Computed values

Co atom inserted into amorphous HfSiO4, charge +2, Fermi level at mid-gap, mean over cells' lowest sites / r2SCAN+rVV10 on r2SCAN geometries (remark: not checked against measurements; a learned potential made the glass) / solution energy (against bulk Co) 0.84 eV / solution energy (against a free Co atom) -4.05 eV